Calculated properties

Crystal	Symmetry	Theory	Result
K₆HBr₅	No. 12	HSE06	calculated direct band gap 4.95 eV; calculated SOC-corrected band gap 4.81 eV
La2Fe2O5S2	C2/m	HSE06	calculated direct band gap 2.93 eV
Ga₂SnBr₆	No. 146	HSE06	calculated direct band gap 3.18 eV; calculated SOC-corrected band gap 3.11 eV; calculated smallest direct gap including spin–orbit coupling (SOC) 3.11 eV
C₁₂H₁₀Br₂N₂	No. 14	r2SCAN+rVV10	calculated direct band gap 3.13 eV
Ba4Se3S	Cmmm	HSE06	calculated direct band gap 2.85 eV; calculated SOC-corrected band gap 2.72 eV; calculated smallest direct gap including spin–orbit coupling (SOC) 2.72 eV
Rb₃LiU₂Se₆	No. 12	HSE06	calculated direct band gap 2.13 eV
CH₃Cl	No. 36	HSE06	calculated direct band gap 7.24 eV; calculated SOC-corrected band gap 7.14 eV
Bi₂Co₂O₇	No. 227	HSE06	calculated direct band gap 0.49 eV
Ag₃TcBr₇	No. 8	HSE06	calculated direct band gap 1.96 eV
IrPTe	No. 29	HSE06	calculated direct band gap 2.09 eV; calculated SOC-corrected band gap 1.30 eV; calculated smallest direct gap including spin–orbit coupling (SOC) 1.99 eV
La3NiAlS7	P63	HSE06	calculated direct band gap 3.08 eV
α-AgVO3	C2/c	r²SCAN	calculated direct band gap 2.19 eV